Computed values

Formula, Space group, Case, Theory, Remark, Result, lab value
TlSbTeO6, "P312, no. 149", -1% (0001) biaxial strain, PBEsol, without LO-TO splitting, maximum zone-center phonon frequency (no LO-TO splitting) 657 cm-1, -
SnSeS4, "P2/m, no. 10", -, PBE0, -, theoretical electronic band gap 2.29 eV, -
AgSi, P21/m, -, LDA, -, density of states N(E) averaged over approximately E_F ± 0.2 eV 0.257 states/eV per atom; average electron speed at the Fermi level 8.702 10⁵ m/s, -
TiTa3V2N6, R32, on the lattice of TiTa3Nb2N6, PBEsol+DMFT, -, maximum long-time d-shell magnetic moment in the paramagnetic phase 0.331 μ_B; maximum instantaneous local moment of a d shell 1.775 μ_B; ratio of the quasiparticle effective mass to the band mass 1.272, -
MoInO4F, "C2/m, no. 12", -, r2SCAN, -, mean atomic volume 17.1 Å^3/atom, -
FeInB2O6, "R-3, no. 148", under uniaxial strain of +2% in the [11-20] direction, r2SCAN+rVV10, not the ground state, magnetization M 0.50 Bohr magnetons per atom, -
Zn2Cd2LaBa, "P-3m1, no. 164", fixed BaLaAu2Zn2 cell, PBEsol, -, ρ × λ parallel to the c axis 19.68 10⁻¹⁶ Ω m², -
Cu2Ge, "P-62m, no. 189", -, PBEsol, -, mean atomic volume 12.9 Å^3/atom, -
Al3IrTi2, "R-3m, no. 166", -, LDA, doubtful: it includes the strain energy of another functional's geometry, E_f -0.59 eV/atom, -
GaNbF6, "P312, no. 149", +1.6% (0001) biaxial strain, PBEsol, -, strain energy 0.213 meV per atom; mean in-plane normal stress in the tension-positive convention 0.101 GPa, -
CuCo2Pt6W3, "Cmmm, no. 65", -, PBEsol, -, E_f -0.18 eV/atom, -
GaIr2Mn, "P4/mmm, no. 123", -, r2SCAN, doubtful, average electron speed at the Fermi level 2.950 10⁵ m/s, -
KMgAgTe2, I-4m2, -, HSE06, -, mean atomic volume 31.4 Å^3/atom, -
CuNbHf, "P4/nmm, no. 129", -, HSE12, -, lowest zone-center optical phonon frequency (negative if imaginary) 58.43 cm-1, -
RuPtO4, Cmmm, -2.4% biaxial strain in the (001) plane, HSE06, -, strain energy 18.50 meV per atom; mean in-plane normal stress in the tension-positive convention -12.23 GPa, -
PtTeSe4, "C2/m, no. 12", -, r2SCAN+rVV10, -, incompressibility 35 GPa, -
ordered InAl0.5Ga0.5O3, "Cm, no. 8", -, HSE06+D3(BJ), -, electron effective mass 0.29 mₑ, -
orthorhombic PtSi, Pnma, +3% biaxial strain in the (100) plane, HISS, -, theoretical electronic band gap 0.00 eV, "unstrained PtSi (B31, Pnma): band gap 0 eV (a metal, no gap)"
ZnLaNi2As2, P-3m1, -, HSE06, -, density of states N(E) averaged over approximately E_F ± 0.2 eV 0.421 states/eV per atom, -
TlAgSTe, "I212121, no. 24", -, MACE-MPA-0 (machine-learned potential), -, incompressibility 35 GPa, -
CoNiTa4, "I422, no. 97", -, HSE06, without LO-TO splitting, maximum zone-center phonon frequency (no LO-TO splitting) 339 cm-1, -
In2SiSTe2, P3m1, -, r2SCAN, -, theoretical electronic band gap 0.00 eV, -
AuF2 (gold(II) fluoride), "Cmce, no. 64", under uniaxial strain of -2% in the [001] direction, rVV10, -, "density of states N(E) averaged over approximately E_F ± 0.2 eV 0.535 states/eV per atom; strain energy 0.429 meV per atom; σ (uniaxial, tension positive) -0.410 GPa", -
PtRuHfSc, "F-43m, no. 216", -, HSE06, -, lowest zone-center optical phonon frequency (negative if imaginary) 111.3 cm-1, -